Calculated properties

t-phase Hf0.5Zr0.5O2 (P42/nmc) doped with 3.12% Ga (cation-site basis) and 1.56% F (anion-site basis) (fully relaxed Zr16Hf15GaO63F supercell, one special quasi-random structure) was studied in r²SCAN+rVV10, where its average Bader charge of Ga equals 2.00 e, its average Bader charge of Hf equals 2.74 e, its average Bader charge of Zr equals 2.70 e, its average Bader charge of O equals -1.36 e and its average Bader charge of F equals -0.81 e.
Within r²SCAN molecular dynamics, a primary knock-on nitrogen atom in Si3N4 (β-Si3N4 structure, PKA off the threefold axes with 3 Si neighbors, 182-atom supercell, 0 K, recoil direction [0.1 -0.05 -0.05 1], 38° from the direction to a bonded neighbor, impact parameter 1.1 Å with the Si atom 1.4 Å ahead) (remark: not checked against measurements; from the kinematics of one head-on collision with a free atom) is found to have a threshold H ion energy for any lasting displacement damage of 78.6 eV, a threshold He ion energy for any lasting displacement damage of 28.5 eV, a threshold B ion energy for any lasting displacement damage of 20.0 eV, a threshold F ion energy for any lasting displacement damage of 20.2 eV, a threshold Ar ion energy for any lasting displacement damage of 25.6 eV and a threshold As ion energy for any lasting displacement damage of 37.1 eV.